Formula, Case, Method, Remark, "Energy of removal at the most favourable site found, using surface ligands where any are needed [eV]"
"4H-SiC(0001), with one H on each top Si atom, after adsorbing 12.2 H per nm²", "removal of one surface atom as SiH3(g), 0.98 nm² cell", HSE06//r²SCAN+rVV10, "not checked against measurements; a rebuilt layer, which a real surface needn't reach; an upper bound; on the hexagonally stacked one of this polytype's two terraces", 3.07
initially unpassivated rhodium (111) surface with hydrogen adsorbed to an areal density of 24.1 atoms/nm², "removal of one surface atom as RhH(g), 0.75 nm^2 surface supercell", RPBE//r²SCAN+rVV10, "not checked against measurements; a rebuilt layer, which a real surface needn't reach; an upper bound; r2SCAN+rVV10's magnetism here may be an artefact", 4.16